formula & system & functional & remark & depth of the thermodynamic transition level ε(+2/0) below the CBM, using the most stable site for each charge [eV] \\
\hline
an O vacancy in amorphous InGaZnO4 of low density (5.24 g/cm³) & 168-atom sample no. 8 & HSE06 & a learned potential made the glass; not checked against measurements; the RPA puts such levels lower in energy; corrected for the glass's own relaxation & -0.03 \\